Calculated properties

r²SCAN+rVV10 gives Ba2NbO4 in I4/mmm a maximum atomic magnetic moment μ_max of 0.26 Bohr magnetons, a magnetic polarization J of 0.00 T, a magnitude of the spin polarization at the Fermi level of 0.0 % and an energetic preference for ferromagnetism over the lowest-lying alternative ordering of -12 meV per magnetic atom.

DFT-r2SCAN predicts that NiCr2Se2S2 in C2/m has a maximum atomic magnetic moment μ_max of 2.81 Bohr magnetons, a magnetic polarization J of 0.00 T and an energetic preference for ferromagnetism over the lowest-lying alternative ordering of -52.2 meV per magnetic atom.

DFT-r2SCAN predicts that SrYbNi₂P₂ in P6₃/mmc has a maximum atomic magnetic moment μ_max of 0.38 Bohr magnetons, a magnetic polarization J of 0.00 T, a magnitude of the spin polarization at the Fermi level of 0.0 % and an energetic preference for ferromagnetism over the lowest-lying alternative ordering of -7 meV per magnetic atom.

DFT-r2SCAN predicts that SrMnHgP2 in P21/m has a maximum atomic magnetic moment μ_max of 3.93 Bohr magnetons, a magnetic polarization J of 0.00 T and an energetic preference for ferromagnetism over the lowest-lying alternative ordering of -265 meV per magnetic atom.